Simulation summary

Calculations on the (103) surface of orthorhombic Mg₂In₁₂Sn₁₀PTe₂₃ (#44) with DFT (r2SCAN) (remark: on the MgIn7Sn4PTe11 side of (103), O next to Mg, H to P) yield an energy barrier for H₂O dissociation from the molecularly adsorbed state (r²SCAN) of 0.49 eV, a r2SCAN TS energy for H₂O dissociation relative to the gas-phase molecule and clean surface of -0.37 eV and a DFT-r2SCAN energy of side-by-side H₂O dissociation products of -0.38 eV. Calculations on the (010) surface of triclinic Zn₈FeGa₃O₉N₃ (#1) with DFT (r2SCAN) (remark: on the FeGaON side of (010), O next to Ga, H to N) yield an energy barrier for H₂O dissociation from the molecularly adsorbed state (r²SCAN) of 0.04 eV, a r2SCAN TS energy for H₂O dissociation relative to the gas-phase molecule and clean surface of -0.96 eV and a DFT-r2SCAN energy of side-by-side H₂O dissociation products of -1.43 eV. Calculations on the (0001) surface of hexagonal CoRu₃ (#194) with DFT (r2SCAN) (remark: on (0001), next to Ru) yield an energy barrier for H₂O dissociation from the molecularly adsorbed state (r²SCAN) of 0.77 eV, a H₂O dissociation barrier starting from the gas-phase molecule at the r2SCAN level of 0.29 eV, a DFT-r2SCAN energy of side-by-side H₂O dissociation products of -1.17 eV and a r2SCAN TS energy for H₂O dissociation relative to the gas-phase molecule and clean surface of 0.29 eV. Calculations on the (010) surface of orthorhombic Ti₂ZnN (#63) with DFT (r2SCAN) (remark: on (010), next to Ti and Zn) yield an energy barrier for H₂O dissociation from the molecularly adsorbed state (r²SCAN) of 0.51 eV, a H₂O dissociation barrier starting from the gas-phase molecule at the r2SCAN level of 0.09 eV, a DFT-r2SCAN energy of side-by-side H₂O dissociation products of -1.59 eV and a r2SCAN TS energy for H₂O dissociation relative to the gas-phase molecule and clean surface of 0.09 eV.